polar orthorhombic (Pca21) HfO2 with La on 6.25% of the cation sites and Ta on 6.25% of the cation sites (clamped to the polar phase's (001) plane at +2% biaxial strain, in its own lowest orientation, one quasi-random Hf28La2Ta2O64 cell) was studied in LDA (remark: not checked against measurements), where its shortest pseudocubic lattice parameter equals 4.948 angstrom, its median of the three pseudocubic lattice parameters equals 5.117 angstrom and its longest cell edge in the pseudocubic setting equals 5.307 angstrom.
Within GGA-PBEsol, antipolar o-Hf0.5Zr0.5O2 (Pbca) containing 3.12% Al and 3.12% Sc on a cation basis plus compensating V_O on 1.56% of the O sublattice (stress-free, one quasi-random Hf15Zr15AlScO63 cell) (remark: not checked against measurements) is found to have a shortest pseudocubic lattice parameter of 5.000 angstrom, a median of the three pseudocubic lattice parameters of 5.056 angstrom and a longest cell edge in the pseudocubic setting of 5.216 angstrom.
Within LDA, non-polar orthorhombic (Pbcn) HfO2 with Sn on 6.25% of the cation sites (clamped to the polar phase's (001) plane at -2% biaxial strain, in its own lowest orientation, one quasi-random Hf30Sn2O64 cell) (remark: not checked against measurements) is found to have a shortest pseudocubic lattice parameter of 4.878 angstrom, a median of the three pseudocubic lattice parameters of 5.082 angstrom and a longest cell edge in the pseudocubic setting of 5.668 angstrom.
polar orthorhombic (Pca21) Hf0.5Zr0.5O2 with Sn on 6.25% of the cation sites (clamped to the polar phase's (001) plane at +2% biaxial strain, in its own lowest orientation, one quasi-random Hf15Zr15Sn2O64 cell) was studied in r²SCAN (remark: not checked against measurements), where its shortest pseudocubic lattice parameter equals 5.001 angstrom, its median of the three pseudocubic lattice parameters equals 5.148 angstrom and its longest cell edge in the pseudocubic setting equals 5.381 angstrom.